Simulation summary

We ran PBEsol ΔSCF on r2SCAN+rVV10 geometries on a C atom (bonded to 3 H and In; 1.3 Å above the adsorbate-free surface's top heavy atom) of intact adsorbed InMe3 on hydroxylated monoclinic ZrO2(-111), with 4.5 bridging OH per nm² (coverage 0.75 per nm²) (remark: its lab check passed, but had no case like this; a bond of the surface opens) and found that its core-level C 1s binding energy (from the vacuum level of the adsorbate-free surface, calibrated to one measured line) is 288.14 eV.
When a C atom (bonded to 3 H and Si; one of 3 alike) of intact adsorbed SiMe3(OH) on hydroxylated (-111) face of monoclinic-phase HfO2 bearing 2.3 terminal and 2.3 bridging OH groups per square nanometer (surface coverage 0.76 nm⁻²) is calculated with HSE06 ΔSCF on r2SCAN+rVV10 geometries (remark: its lab check passed, but had no case like this), the core-level C 1s binding energy (from the vacuum level of the adsorbate-free surface, calibrated to one measured line) is 289.43 eV.
When a C atom (in C2H7O2Si; bonded to 3 H and Si) of the adsorbed product of the step O-SiMe(OMe)2* + H2O → O-SiMe(OH)(OMe)* + MeOH (earlier: SiMe(OMe)3 binds at O-H and loses OMe as MeOH) on amorphous SiO2 with a surface OH density of 4.1 nm⁻² (surface coverage 0.69 nm⁻²) is calculated with r2SCAN ΔSCF on r2SCAN+rVV10 geometries (remark: its lab check passed, but had no case like this; one small patch, and a learned potential made the glass; the surface is metastable, as it has a lower form; the product may have lower forms), the core-level C 1s binding energy (from the vacuum level of the adsorbate-free surface, calibrated to one measured line) is 290.09 eV.